Computed values

Ag2ZnGeSe4 in #82 by N12-SX => calculated bandgap energy 1.21 eV
CsHO in #36 by evGW0@r2SCAN => calculated bandgap energy 6.52 eV
SrMg2Bi2 in I4/mmm, -2% biaxial strain in the (001) plane by MN12-SX => calculated bandgap energy 0.86 eV
Ag2Al in #15 by hybrid DFT (HSE06) => calculated bandgap energy 0.00 eV
Sr2CdAsSb in #36, (010) in-plane biaxial strain of +1.5% by TASK => calculated bandgap energy 1.29 eV
W3TiC4 in #187 by HISS => calculated bandgap energy 0.00 eV
Cs3RbTe2 in #115, using the Cs3RbSe2 cell parameters by hybrid DFT (HSE06) => calculated bandgap energy 2.78 eV
lanthanum yttriate (LaYO3) in #164, at 7.5 GPa by LDA (VWN) => calculated bandgap energy 3.81 eV